Crystal, Symmetry, System, Theory, Remark, Result
ScPtCu, "Cmcm, No. 63", -, r²SCAN, -, density 10.26 g/cm³; mean distance to the nearest neighbour 2.641 Å; lattice constant a 4.205 Å; lattice constant b 9.110 Å; lattice constant c 5.131 Å; mean distance from the Pt site to its 11 nearest neighbours 2.777 Å
Zn4S3Te, Pmm2, -, BEEF-vdW, doubtful: it relaxed to a cell whose proportions differ from the given one's by over 8%, formation energy -0.54 eV/atom
BaSrO4, "Cmmm, No. 65", -, PBEsol+D3, -, hole mass (harmonic mean over directions) 2.608 m_e
MgBe2Se3, "Cc, No. 9", cell parameters taken from MgBe2S3, mBJ, -, calculated band gap 3.34 eV